r²SCAN+rVV10 run on Tl2ZnGeTe4 [I-42m] finished: effective mass of electrons = 0.23 m_e
r2SCAN meta-GGA run on SrMgCu2H6 [C2/c] finished: effective mass of electrons = 0.34 m_e
r2SCAN meta-GGA run on ZnB3O4(OH)3 [P21/c] finished: effective mass of electrons = 0.58 m_e
r2SCAN meta-GGA run on Sr3IrO6 [R-3] finished: effective mass of electrons = 6.10 m_e
r²SCAN+rVV10 run on CsAgPSe3 [P21/c] finished: effective mass of electrons = 0.55 m_e
r²SCAN+rVV10 run on C5H10CuO6 [P21] finished: effective mass of electrons = 6.90 m_e
r²SCAN+rVV10 run on C20H28MgNa2O26 [C2/m] finished: effective mass of electrons = 6.20 m_e
r²SCAN+rVV10 run on Cs2SeS2 [Cmc21] finished: effective mass of electrons = 0.61 m_e
r2SCAN meta-GGA run on La3RhO6 [R-3] finished: effective mass of electrons = 12.00 m_e
r²SCAN+rVV10 run on NaTl2InI4 [P2/m] finished: effective mass of electrons = 0.31 m_e
r²SCAN+rVV10 run on C2H3CdCl2N3S [P21/c] finished: effective mass of electrons = 19.00 m_e
r²SCAN+U run on CeMn2UO8 [I-4] finished: effective mass of electrons = 4.60 m_e